Calculations on the aqueous cleavage of the Si-O bond of Si(OH)F2-OSiH3 (a cluster model of SiO2) by water (helped by acetic acid) (3 further explicit waters, etchant at 1 mol/L, associative path) with B3LYP-D4/C-PCM (remark: this method missed its lab check) yield a Gibbs free energy rise ΔG (25 °C, between the two barrier-defining points of ωB97M-V) of 37.5 kJ/mol.
With B3LYP-D4/C-PCM, we obtain for the aqueous oxidation of the Si-Si bond of Si(OSiH3)3-SiH3 (a cluster model of silicon under its native oxide) by peracetic acid (reactants plus 3 explicit H2O, etchant conc. 1 M, multistep oxidative route) (remark: this method missed its lab check) a Gibbs free energy rise ΔG (25 °C, between the two barrier-defining points of ωB97M-V) of 73.8 kJ/mol.
With B3LYP-D4/C-PCM, we obtain for the aqueous cleavage of the Si-O bond of Si(CH2CH2CF3)(OH)2-OSiH3 (a cluster model of a low-k film or a silane's monolayer) by F⁻ (1 M etchant, 3 more waters treated explicitly, associative channel) (remark: this method missed its lab check) a Gibbs free energy rise ΔG (25 °C, between the two barrier-defining points of ωB97M-V) of 82.6 kJ/mol.
Calculations on the aqueous cleavage of the Si-O bond of SiF3-OSi(CH3)3 (a cluster model of a silylated oxide or low-k film) by water (microsolvated by 3 additional waters, in pure water, associative channel) with B3LYP-D4/C-PCM (remark: this method missed its lab check; a lower path may exist) yield a Gibbs free energy rise ΔG (25 °C, between the two barrier-defining points of ωB97M-V) of 77.7 kJ/mol.